Within optB88-vdW//rev-vdW-DF2, the conversion of adsorbed Mo(NH)(OH) to adsorbed Mo(H2O)N on Mo/N-terminated β-Mo2N(001) (remark: this method puts whole depositions too far uphill) is found to have a reaction energy with each species adsorbed separately of 1.51 eV.
The reaction HfCp(NMe2)3 → C11H22HfN3* + H* (by C-H scission; HfCp(NMe2)3 = (cyclopentadienyl)tris(dimethylamido)hafnium) at a full inhibitor layer of pivalic acid (bound by tBuCOOH → C5H9O2* + ½ H2; 3.8 per nm²), less one molecule per cell, on clean Ru(0001) surface (A = 1.57 nm² per cell) was studied in optB88-vdW//r2SCAN+rVV10 (remark: not checked against measurements; the inhibitors move aside, over an unknown barrier), where its ΔE_rxn (separated reactants → adsorbed products) equals -0.57 eV.
Within r2SCAN+rVV10//rev-vdW-DF2, the surface reaction CH2CHCCH_ads → CHCHCCH_ads + H_ads on single-crystal Mo(110) (remark: not checked against measurements) is found to have a reaction energy with each species adsorbed separately of -0.38 eV.
Within rev-vdW-DF2, *SiHI3 → *SiHI2 + *I on the Co/Si-terminated CoSi(100) facet (remark: not checked against measurements; an adsorbate has partly split) is found to have a reaction energy with each species adsorbed separately of -0.56 eV.
the reaction Al(C2H5)3Cl* + RhCl2* → Al(C2H5)2Cl* + Rh(C2H5)Cl2* on Al/Rh-terminated RhAl(110) was studied in r2SCAN+rVV10//rev-vdW-DF2 (remark: this method puts whole depositions too far uphill), where its reaction energy with each species adsorbed separately equals -0.80 eV.
The reaction C4H7O* → C3H7* + CO* at a full inhibitor layer of butanoic acid (bound by nPrCOOH → C4H7O* + O* + ½ H2; 4.0 per nm²) on bare W(110) (1.48 nm² cell) was studied in rev-vdW-DF2//r2SCAN+rVV10 (remark: r2SCAN+rVV10 missed its lab check on layers' densities and losses; the products may lie far above their lowest places), where its ΔE_rxn to the adsorbed products equals 1.65 eV.
*CH2NH2 → *CH2NH + *H on the Al/Ir-terminated IrAl(110) facet was studied in RPBE//rev-vdW-DF2 (remark: not checked against measurements), where its reaction energy with each species adsorbed separately equals -0.05 eV.
Within RPBE//rev-vdW-DF2, the surface reaction CCHCH2CHCCH2CH2CO_ads → CCHCH2CHCCHCH2CO_ads + H_ads on single-crystal Ir(111) (remark: not checked against measurements) is found to have a reaction energy with each species adsorbed separately of 0.04 eV.
The reaction Si-CH3 + HCl → Si-Cl + CH4 of one molecule with one Si-CH3 bond in porous carbon-doped oxide (SiCOH) with a methyl-to-silicon ratio of 2:3 (Si27C18O45H54 supercell) (attack at the Si of one SiO3C1 unit, 1.84 Å bond picked for low final-state energy, leaving C attached to 3 H and 1 Si at 110°, 111° and 111° to this bond) was studied in PBE0-D3(BJ) on r2SCAN+rVV10 geometries (remark: the same calculation in r2SCAN+rVV10 missed its lab check on reaction energies; the glass is a bond-switching model), where its reaction energy E_rxn (w.r.t. the isolated molecule and bare glass, by-product outgassed, negative if downhill) equals -1.03 eV.
Within r2SCAN+rVV10//rev-vdW-DF2, the reaction Rh(chd)* → Rh* + chd* on Rh(111) (chd: 1,3-cyclohexadiene) (remark: this method puts whole depositions too far uphill; the slab's lower magnetic state isn't used) is found to have a reaction energy with each species adsorbed separately of 0.04 eV.
Within r2SCAN+rVV10, the reaction O-H* + MoCl5 → O-MoCl4* + HCl at a full inhibitor layer of acetic acid (bound by AcOH + OH* → C2H3O2* + H2O; 5.4 per nm²), less one molecule per cell, on amorphous Al2O3 surface bearing 7.2 OH groups per nm² (A = 1.11 nm² per cell) (remark: not checked against measurements; a surface atom is drawn up, over an unknown barrier; one patch of a glass that a learned potential made; the reference layer relaxed to a lower form; the slab has a lower form) is found to have a ΔE_rxn (separated reactants → adsorbed products) of -0.54 eV and a reaction energy to the fully separated products, referenced to the separated reactants of 0.03 eV.
Within rev-vdW-DF2, the HCl(a) → Cl(a) + H(a) dissociation step on the Cu(111) facet (remark: not checked against measurements) is found to have a reaction energy with each species adsorbed separately of -1.12 eV.
Within HSE06-D3(BJ)//r2SCAN+rVV10 with a ωB97M-V cluster correction, the reaction Si-H* + MoO2Cl2 → Si-Cl* + MoHO2Cl on Si(100)-(2×1) with two H per dimer, one on each dimer atom (A = 1.18 nm² per cell) (remark: not checked against measurements) is found to have a ΔE_rxn (separated reactants → adsorbed products) of -0.28 eV, a reaction energy to the fully separated products, referenced to the separated reactants of 0.31 eV and an energy required to desorb the gaseous product of 0.58 eV.
The reaction O-H* + Ru(EtCp)(dmpd) → O-Ru(EtCp)* + Hdmpd (Ru(EtCp)(dmpd) = (2,4-dimethylpentadienyl)(ethylcyclopentadienyl)ruthenium) on amorphous SiO2 with 4.1 OH per nm² (1.45 nm² cell) was studied in optB88-vdW//r2SCAN+rVV10 (remark: not checked against measurements; one patch of a glass that a learned potential made; the slab has a lower form), where its ΔE_rxn (separated reactants → adsorbed products) equals -1.33 eV, its reaction energy to the fully separated products, referenced to the separated reactants equals 0.59 eV, its ΔE_rxn (separated reactants → separated products, surface annealed) equals 0.48 eV and its energy required to desorb the gaseous product equals 1.92 eV.
The reaction N-H* + MoO2(acac)2 → N-MoO(OH)(acac)2* (MoO2(acac)2 = bis(acetylacetonato)dioxomolybdenum) on AlN(0001) surface terminated by NH2 on three quarters of the top Al and by NH3 on the remaining quarter (A = 1.00 nm² per cell) was studied in HSE06-D3(BJ)//r2SCAN+rVV10 (remark: not checked against measurements; other bonds change too; the polar slab has an unscreened field), where its annealed-surface reaction energy, separated reactants to adsorbed products equals -0.85 eV.
CH3CH(CH3)O ligand detachment from Ti(CH3CH(CH3)O)(NH2)* to give Ti(NH2)* and CH3CH(CH3)O* on the N/Ti termination of TiN(100) was studied in r2SCAN+rVV10//rev-vdW-DF2 (remark: this method puts whole depositions too far uphill), where its reaction energy with each species adsorbed separately equals 1.72 eV.
The reaction O-H* + MoCl5 → O-MoCl4* + HCl at a full inhibitor layer of aniline (bound by aniline + OH* → C6H6N* + H2O; 2.7 per nm²) on amorphous MoO3 with 4.1 OH per nm² (a model of molybdenum's native oxide) (1.46 nm² cell) was studied in r2SCAN+rVV10 (remark: not checked against measurements; one patch of a glass that a learned potential made), where its reaction energy to the fully separated products, referenced to the separated reactants equals -0.79 eV.
the reaction Al(CH3)2* + TiCl4* → Al(CH3)2Cl* + TiCl3* on Al-terminated γ-TiAl(110) was studied in RPBE//rev-vdW-DF2 (remark: this method puts whole depositions too far uphill; may include the slab's own magnetism), where its reaction energy with each species adsorbed separately equals -0.02 eV.
Within rev-vdW-DF2, TaCl2* + H* → TaCl* + HCl* on Si-terminated TaSi2(10-12) (remark: this method puts whole depositions too far uphill) is found to have a reaction energy with each species adsorbed separately of 1.34 eV.
Within PBE0-D3(BJ) on r2SCAN+rVV10 geometries, the reaction Si-N + HBr → Si-Br + H-N of one molecule with one Si-N bond in amorphous Si2N2O (at one 1.76 Å bond picked as typical, with the attacked Si bonded to 1 O and 3 N, and the leaving N to 3 Si at angles of 134° and 139° to the bond) (remark: the same calculation in r2SCAN+rVV10 missed its lab check on reaction energies; a learned potential made the glass; the molecule splits at another bond first) is found to have an overall reaction energy from the free gas molecule and guest-free glass to the product (negative if downhill) of 1.67 eV.
Within r2SCAN+rVV10//rev-vdW-DF2, the elementary step *SiBrCl → *SiBr + *Cl on the Si/Ti-terminated (131) facet of TiSi2 (C54 structure, a < b < c) (remark: not checked against measurements) is found to have a reaction energy with each species adsorbed separately of 0.44 eV.
Within rev-vdW-DF2, Ta–ligand bond scission (Ta(N(CH3)2)(NH)* → Ta(NH)* + N(CH3)2*) on the N termination of ε-TaN(10-11) (remark: this method puts whole depositions too far uphill) is found to have a reaction energy with each species adsorbed separately of 0.17 eV.
The reaction N-H* + SiMe(NMe2)3 → N-SiMe(NMe2)2* + HNMe2 (SiMe(NMe2)3 = tris(dimethylamino)(methyl)silane) on a-Si3N4 with 4.3 NH2/nm² and 4.3 NH/nm² (A = 1.16 nm² per cell) was studied in optB88-vdW//r2SCAN+rVV10 (remark: not checked against measurements; its edge-sharing tetrahedra may be unusually reactive; one patch of a glass that a learned potential made; the slab has a lower form), where its ΔE_rxn (separated reactants → adsorbed products) equals -1.22 eV, its reaction energy to the fully separated products, referenced to the separated reactants equals -0.66 eV and its energy required to desorb the gaseous product equals 0.55 eV.
Within rev-vdW-DF2//r2SCAN+rVV10, the reaction O-H* + SiH4 → O-SiH3* + H2 on amorphous HfO2 surface bearing 6.7 OH groups per nm² (A = 1.19 nm² per cell) (remark: not checked against measurements; one patch of a glass that a learned potential made) is found to have a ΔE_rxn (separated reactants → adsorbed products) of -0.48 eV, a reaction energy to the fully separated products, referenced to the separated reactants of -0.41 eV and an energy required to desorb the gaseous product of 0.07 eV.
Within r2SCAN+rVV10//rev-vdW-DF2, the surface reaction CHC(C)NH2_ads → CC(C)NH2_ads + H_ads on single-crystal Co(0001) (remark: not checked against measurements) is found to have a reaction energy with each species adsorbed separately of 0.14 eV.
The etch step *Zn + *OH + HCl(g) → *Zn-Cl + H2O(g) (HCl turning OH into H2O, with its Cl going to Zn; once the site has reacted with 1 HCl) on amorphous InGaZnO4 at zero adsorbate coverage (surface area of 1.16 nm² per cell) was studied in RPBE//r2SCAN+rVV10 (remark: not checked against measurements; one patch of a glass that a learned potential made), where its energy of the separated products relative to the separated reactants equals 0.34 eV.